a bilayer of α-In2Se3-type In2S3 (fourfold side down) on α-In2Se3-type In2S3 (fourfold side up) in AcBbA BcCaB stacking (under a vertical pressure of 8 GPa, sites lettered from the bottom, anions in capitals) was studied in r²SCAN+rVV10 (remark: not checked against measurements; a layer's own planes slip at some shifts, so it may keep its form only by symmetry), where its perpendicular distance between facing atomic planes of neighbouring layers equals 2.393 angstrom, its dipole potential step (upper vacuum relative to lower vacuum) equals 59.2 mV, its frequency of the shearing vibration between rigid layers equals 33.3 cm^-1, its LB mode frequency (rigid-layer approximation) equals 55.6 cm^-1, its site-averaged interlayer electrostatic potential difference φ_upper − φ_lower equals 65.1 mV and its interlayer charge transfer (electrons moved from the lower to the upper layer) equals -0.69 ×10¹² cm⁻². Within LDA, a HfSe2-supported SnSSe layer (S-Sn-Se upward) in AbC AcB registry (site order bottom to top, uppercase = anion, coherently strained layers) (remark: not checked against measurements; rough, as the gap is nearly or fully closed) is found to have a perpendicular distance between facing atomic planes of neighbouring layers of 2.824 angstrom, a dipole potential step (upper vacuum relative to lower vacuum) of 279.1 mV, a frequency of the shearing vibration between rigid layers of 17.1 cm^-1 and a LB mode frequency (rigid-layer approximation) of 31.8 cm^-1.